{"compound": "titanium vanadium arsenide (TiVAs2)", "space_group": "P-3m1", "method": "DFT-PBEsol", "largest atomic moment [μB]": 0.80, "magnetisation [T]": 0.00, "size of the spin polarisation at Fermi level [%]": 0.0, "lead of parallel spins over the best other order [meV per magnetic atom]": -5}
{"compound": "Na2FeSiS4", "space_group": "I-4", "method": "DFT-r2SCAN", "largest atomic moment [μB]": 3.28, "magnetisation [T]": 0.00, "lead of parallel spins over the best other order [meV per magnetic atom]": -3}
{"compound": "lanthanum thorium silicide (LaThSi2)", "space_group": "Amm2", "method": "DFT-r2SCAN", "largest atomic moment [μB]": 0.05, "magnetisation [T]": 0.03, "size of the spin polarisation at Fermi level [%]": 22, "lead of parallel spins over the best other order [meV per magnetic atom]": 1}
{"compound": "rubidium molybdenum bromide (Rb3Mo2Br9)", "space_group": "R3m", "method": "DFT-r2SCAN", "largest atomic moment [μB]": 1.93, "magnetisation [T]": 0.00}
{"compound": "LiMn2FeO4", "space_group": "I-4", "method": "r2SCAN+U", "largest atomic moment [μB]": 3.98, "magnetisation [T]": 0.60, "lead of parallel spins over the best other order [meV per magnetic atom]": -234}
{"compound": "iron gallium germanide (Fe3Ga2Ge)", "space_group": "P6/mmm", "method": "DFT-r2SCAN", "remark": "the magnetic order is undecided", "largest atomic moment [μB]": 2.16, "magnetisation [T]": 0.77, "size of the spin polarisation at Fermi level [%]": 6, "lead of parallel spins over the best other order [meV per magnetic atom]": 0.0}
{"compound": "cesium cobalt oxide (Cs4Co3O8)", "space_group": "P-4", "method": "r2SCAN+U", "remark": "the magnetic order is undecided", "largest atomic moment [μB]": 2.68, "magnetisation [T]": 0.00, "size of the spin polarisation at Fermi level [%]": 0.0, "lead of parallel spins over the best other order [meV per magnetic atom]": -194}
{"compound": "europium manganese silicide (EuMnSi)", "space_group": "P6_3/mmc", "method": "DFT-r2SCAN", "largest atomic moment [μB]": 6.76, "magnetisation [T]": 0.00, "size of the spin polarisation at Fermi level [%]": 0.0, "lead of parallel spins over the best other order [meV per magnetic atom]": -62}
{"compound": "iron zinc arsenide (FeZnAs)", "space_group": "P4/nmm", "method": "DFT-r2SCAN", "largest atomic moment [μB]": 2.82, "magnetisation [T]": 0.00, "size of the spin polarisation at Fermi level [%]": 0.0, "lead of parallel spins over the best other order [meV per magnetic atom]": -9.3}
{"compound": "calcium europium oxide (Ca3EuO4)", "space_group": "P4/mmm", "method": "DFT-r2SCAN", "largest atomic moment [μB]": 6.58, "magnetisation [T]": 0.71, "size of the spin polarisation at Fermi level [%]": 93, "lead of parallel spins over the best other order [meV per magnetic atom]": 1}
{"compound": "Ag5O(SO4)2", "space_group": "Imm2", "method": "DFT-r2SCAN", "remark": "the magnetic order is undecided", "largest atomic moment [μB]": 0.43, "magnetisation [T]": 0.00, "lead of parallel spins over the best other order [meV per magnetic atom]": -0.8}
{"compound": "Mn2CrBrCl5", "space_group": "P1", "method": "r2SCAN+U+rVV10", "remark": "the magnetic order is undecided", "largest atomic moment [μB]": 4.46, "magnetisation [T]": 0.00, "lead of parallel spins over the best other order [meV per magnetic atom]": -4}
{"compound": "double perovskite Cs2NaVCl6", "space_group": "Fm-3m", "method": "DFT-PBE", "largest atomic moment [μB]": 1.71, "magnetisation [T]": 0.08, "lead of parallel spins over the best other order [meV per magnetic atom]": 2}
{"compound": "zinc manganese oxide (ZnMnO2)", "space_group": "P3m1", "method": "r2SCAN+U", "largest atomic moment [μB]": 3.98, "magnetisation [T]": 0.00, "lead of parallel spins over the best other order [meV per magnetic atom]": -111}
{"compound": "cesium cobalt sulfide (Cs3Co2S5)", "space_group": "C2/m", "method": "DFT-r2SCAN", "largest atomic moment [μB]": 2.42, "magnetisation [T]": 0.00, "lead of parallel spins over the best other order [meV per magnetic atom]": -53}
{"compound": "Mn-Fe-Be compound Mn2FeBe3", "space_group": "R-3m", "method": "DFT-r2SCAN", "largest atomic moment [μB]": 3.33, "magnetisation [T]": 0.00, "size of the spin polarisation at Fermi level [%]": 0.0, "lead of parallel spins over the best other order [meV per magnetic atom]": -73.1}